Task: estimate the r2SCAN+rVV10 with HSE06 band edges result for a bilayer with CF on top of WSeTe (remark: this method failed a lab check: barrier for holes).
Answer: hole barrier from WSeTe into CF 4.23 eV

Task: estimate the r2SCAN+rVV10 result for a Ca$_3$AsN(100)/Si(110) stack.
Answer: interfacial work of separation 1.61 J/m2, shortest interatomic distance across the interface 1.68 Å and interface dipole (ID) -2.95 eV

Q: What does r2SCAN+rVV10 with HSE06 band edges give for an Au$_2$O$_3$(100)/La$_2$SiO$_5$(010) heterostructure?
A: The hole barrier from Au$_2$O$_3$ into La$_2$SiO$_5$ is 0.183 eV and the electron barrier from La$_2$SiO$_5$ into Au$_2$O$_3$ is -3.56 eV.

Task: estimate the r2SCAN+rVV10 result for Fm-3m MgO(100) on R-3m Bi2Te2Se(0001).
Answer: interfacial work of separation 0.314 J/m2, shortest interatomic distance across the interface 3.36 Å and interface dipole (ID) -0.386 eV